Simulation summary

Compound & Case & Method & Remark & Nuclear quadrupole coupling constant C_Q of ²H [MHz] & Quadrupolar asymmetry \\
\hline
amorphous InGaZnO4 & H atom (neighbours In at 1.73 Å (which has 4 O); nearest O at 2.42 and 2.49 Å) at interstitial H (charge -1; as H on metal; nearest metals In at 1.7 Å, Ga at 2.4 Å, In at 2.6 Å, In at 3.1 Å and In at 3.2 Å) & r2SCAN meta-GGA & such values missed their lab check, which had only other elements; a learned potential made the glass; usually not the lowest form at this charge & 0.064 & 0.10 \\